PBE0-D3(BJ) gives the gas-phase reaction SnBr4 + NH3 → SnBr3(NH2) + HBr (remark: not checked against measurements) a heat of reaction at 298 K (ΔH, negative if exothermic) of 89.7 kJ mol⁻¹ and a ΔS(298 K, 1 bar) for the reaction of 28 J/(mol K). DFT-r2SCAN predicts that an O atom (bonded to 3 In at 2.00 to 2.16 Å) (the higher in coupling of 2 such) in amorphous In-Ga-Zn oxide (In:Ga:Zn = 3:2:1) (defect-free, quenched sample 1) (remark: such values missed their lab check; a learned potential made the glass) has a nuclear quadrupole coupling constant C_Q of ¹⁷O of 5.28 MHz and an asymmetry parameter η of the electric field gradient tensor of 0.13. PBEsol (partly with r2SCAN force constants) + T-matrix and Boltzmann transport gives indium at the silicon position in β-silicon nitride (direction-averaged, q = -1, n_def = 1e20 cm⁻³, carrier-phonon scattering not included) (remark: the same calculation in r2SCAN missed its lab check on dopants that give free carriers; the defect's scattering is probably a little low; may not be converged in the phonon mesh; this method makes the pure crystal's conductivity far too high; a defect's relative effect may be much too large) a reduction in lattice thermal conductivity at 300 K of 67 %. rev-vdW-DF2 on r2SCAN+rVV10 geometries gives one Mg atom on a free-standing GaSe monolayer missing one Se atom from its upper face (remark: not checked against measurements; a trap on the path costs more to leave; from below, a trap on the path costs more to leave; leaving the opening costs more) an out-of-plane diffusion barrier across the sheet from the top side, from the landing site of 0.62 eV and a crossing barrier from the lower face to the upper face, with the landed adatom as initial state of 0.47 eV. ωB97M(2)//PBE0-D3(BJ) gives the gas-phase reaction [Y(NHtBu)3]2 → 2 Y(NHtBu)3 (remark: not checked against measurements) a dissociation enthalpy at 298 K of 255.4 kJ mol⁻¹. r2SCAN ΔSCF gives a defect pair of magnesium at the zinc position and an oxygen self-interstitial in monoclinic IGZO (space group P2/m) (Ga and Zn ordered in rows, charge -2, atom: O with 1 Ga at 1.87 Å, 2 Zn at 1.96 to 2.16 Å, 1 Mg at 2.14 Å and 1 O at 2.39 Å, part of the defect) (remark: such values missed their lab check) an O 1s XPS chemical shift vs. the mean of all oxygen sites in the defect-free crystal of -2.19 eV, an O 1s initial-state CLS vs. site-averaged O in the defect-free host of -2.25 eV and a final-state contribution to the O 1s core-level shift relative to the average over O sites in the perfect crystal of 0.06 eV. transition-state theory on r2SCAN+rVV10 gives the reaction B-C + NH3 → B-NH2 + H-C of one molecule with one B-C bond in amorphous SiBCN with 8% H (modelled as Si28B24N54C8H10) (at one 1.55 Å bond picked as typical, with the attacked B bonded to 2 N and 1 C, and the leaving C to 2 B and 2 Si at angles of 99°, 111° and 118° to the bond) (remark: not checked against measurements; the glass is a bond-switching model; other bonds change too; this glass's gap and easiest reactions may be those of defects; may be several orders of magnitude too high; no tunnelling or back reaction) a log₁₀ k_eff (effective rate per bond in s⁻¹, equilibrium with 1 bar gas, 25 °C) of -33.3. harmonic transition-state theory on r2SCAN+rVV10//rev-vdW-DF2 gives Ru(CH2CHCHCH2)* + O* -> Ru* + CH2CHCHCH2O* on ruthenium(10-15) (remark: the same calculation in rev-vdW-DF2 missed its lab check on barriers; an earlier saddle may be higher) a log₁₀(k1/s⁻¹), forward step, per site with θ = 1 for each adsorbed reactant, T = 200 °C of -15.4, a log₁₀(k1/s⁻¹), forward step, per site with θ = 1 for each adsorbed reactant, T = 300 °C of -10.5, a log₁₀(k1/s⁻¹), forward step, per site with θ = 1 for each adsorbed reactant, T = 400 °C of -7.1 and a log10 of the reverse rate constant in s⁻¹ at 300 °C, per site at unit coverages of 0.9. r2SCAN on HSE06 geometries gives a defect pair of a substitutional indium atom and a substitutional zinc atom in diamond cubic silicon (charge 0, spin 1/2, about Cs symmetry, nucleus: Si with 4 Si at 2.35 to 2.36 Å, 3.78 Å from the atom with the most spin, mean of 2 alike) (remark: the cell is far too small for this state; the isotropic part lacks core polarization) a ²⁹Si Fermi contact term of -4.18 MHz and an anisotropic ²⁹Si hyperfine constant b (A∥ = a + 2b) of -1.92 MHz. ωB97M-V//ωB97X-D3(BJ) predicts that the gas-phase dissociation Si(OH)2(OMe)2⁺ → Si(OH)(OMe)2 + OH⁺ (remark: not checked against measurements) has a D(0 K) of 9.12 eV. ωB97M-V//ωB97X-D3(BJ) gives cleavage of the SnI3–F bond in gas-phase SnFI3 (remark: not checked against measurements) a BDE at 0 K of 4.47 eV. HSE06 on r2SCAN+rVV10 geometries gives Lu-substituted polar orthorhombic Hf0.5Zr0.5O2 with Lu on 6.25% of cation sites and 1.56% of the O sites vacant to compensate it ((111) epitaxial film, -2% biaxial strain, alloy modeled by one Hf15Zr15Lu2O63 SQS) (remark: not checked against measurements) a calculated Eg (counting any defect levels) of 4.9 eV.